r²SCAN run on GeSnCSe (No. 160), at 2 GPa finished: crystal density = 6.225 g cm⁻³, average nearest-neighbor distance ⟨dNN⟩ = 2.143 Å, mean bond length between the Ge site and its 3 nearest neighbours = 1.942 Å